r2SCAN meta-GGA run on CaMgPd (space group Pnma), (010) surface, 8.6 Å film finished: surface energy σ = 0.93 J/m2